DFT results

Within DFT (r2SCAN), Cd1 Ni4 Pu1 in F4̄3m, no. 216 (element: H) is found to have an average binding energy of inserted H of 0.10 eV. Within DFT (r2SCAN), Cd1 Pt2 Sm2 in P4/mbm, no. 127 (element: H) is found to have an average binding energy of inserted H of 0.16 eV. Ca3 Ga2 In3 Pd1 in P6̄2m, no. 189 (element: H) was studied in DFT (r2SCAN), where its average binding energy of inserted H equals 0.38 eV. Within DFT (r2SCAN), Cu2 Fe1 Ti2 in I4/mmm, no. 139 (element: H) is found to have an average binding energy of inserted H of 0.19 eV.